Computed values

With DFT (r2SCAN), we obtain for the (011) surface of Ni2 Sb1 Sn1 [Pmma, orthorhombic] (remark: on (011), next to Ni) a r²SCAN barrier height ΔE‡ for dissociating adsorbed H2 of 0.02 eV. With r²SCAN+U, we obtain for the (10-14) surface of CrBO3 [R-3c] a surface formation energy of 1.21 J m-2. Calculations on the (0001) surface of Cd2Sb2Se3S2 [R3m] with r²SCAN+rVV10 yield a surface formation energy of 0.20 J m-2. With DFT (r2SCAN), we obtain for Ge1 N4 Sn1 Zn2 [Pmn2_1, orthorhombic] a volume per atom of 12.3 Å^3/atom. Calculations on Ni2 O8 Si2 Ti1 [P2_1, monoclinic] with r²SCAN+U yield a volume per atom of 10.7 Å^3/atom. With HSEsol, we obtain for Ir2 Zn1 Zr1 [P4/mmm, tetragonal] an E_form of -0.82 eV/atom. With hybrid DFT (HSE06), we obtain for Ba1 Cu2 Se2 Si1 Te2 [P3_121, trigonal] a calculated minimum direct band gap of 2.20 eV. With DFT (r2SCAN), we obtain for Nb2 O6 Ra1 [Fd-3m, cubic] an E_form of -3.00 eV/atom. With r²SCAN+rVV10, we obtain for LiTlCd2Te4 [I-42m] a mass density of 5.76 g/cm^3, a decomposition energy ΔEd (compound minus competing phases) of 32 meV/atom and an E_coh per atom of 2.60 eV/atom. With r²SCAN+U, we obtain for brookite titania [Pbca, orthorhombic] a modulus of rigidity (G) of 92 GPa and a Young modulus of 242 GPa. When TiO2 (phase not stated) is measured, the shear modulus is 112 GPa and the Young's modulus is 276 GPa. With r²SCAN+rVV10, we obtain for Ba1 Cl2 In2 O6 Sr3 [Pm, monoclinic] a mass density of 5.21 g/cm^3, a decomposition energy ΔEd (compound minus competing phases) of 211 meV/atom and an E_coh per atom of 4.83 eV/atom. With DFT (r2SCAN), we obtain for Pt4 Si1 [P4/nmm, tetragonal] a volume per atom of 15.4 Å^3/atom. With r²SCAN+U, we obtain for CmTi2O6 [C2/m, monoclinic] an E_form of -3.23 eV/atom. Calculations on Ga2 P4 Si1 Zn1 [I-42m, tetragonal] with the Wannier-Mott model (on r²SCAN's masses and permittivity) (remark: by the Wannier-Mott model) yield a calculated electron–hole binding energy counted in the optical gap E_opt of 0.03 eV. Calculations on Ag1 Cd1 Li1 S4 Si1 [I-4, tetragonal] (element: Ag) with r²SCAN, initial state alone yield a mean initial-state EB(Ag 3d5/2) of 366.16 eV and a span of 3d5/2 core-level energies over all silver sites without final-state effects of 0.00 eV. With DFT (r2SCAN), we obtain for C7 Ti8 [Fm-3m, cubic] a modulus of rigidity (G) of 177 GPa and a Young modulus of 426 GPa. With DFT (r2SCAN), we obtain for the (100) surface of Ga1 In5 Rh3 Te1 [Fmm2, orthorhombic] a molecular CO2 adsorption energy (DFT, r2SCAN) of -0.16 eV. With DFT (r2SCAN), we obtain for the (01-12) surface of Ba1 Hf1 K2 O9 W2 [P3m1, trigonal] a surface formation energy of 1.12 J m-2. Calculations on Ir1 Mg2 O8 Sb1 Sn1 [C2, monoclinic] with hybrid DFT (HSE06) yield a net spin moment of 0.00 μB/atom. Calculations on CaMg3ScO4N [R3m] with DFT (r2SCAN) yield an E_form of -2.76 eV/atom. Calculations on Al6 Mo1 Re2 [C222, orthorhombic] with DFT (r2SCAN) yield a transport spin polarization (negative if minority spins dominate) of 0.00 %, a lowest intraband plasma frequency over all polarization directions of 2.26 eV, a maximum plasma frequency over all directions of 2.85 eV, a ρλ product of 26.6 10⁻¹⁶ Ω m², a ρ0λ along the optimal transport axis of 21.6 10⁻¹⁶ Ω m² and a resistivity × electron MFP, worst axis of 31.9 10⁻¹⁶ Ω m². With DFT (r2SCAN), we obtain for Hf1 In2 O5 [Cmcm, orthorhombic] a mass density of 7.09 g/cm^3, a decomposition energy ΔEd (compound minus competing phases) of 75 meV/atom and an E_coh per atom of 5.68 eV/atom. Calculations on GdSiO3 [P21/c] with DFT (r2SCAN) yield an E_form of -3.14 eV/atom. Calculations on the (130) surface of EuCOB (Ca4EuO(BO3)3) [Cm, monoclinic] with DFT (r2SCAN) yield a surface formation energy of 1.03 J m-2.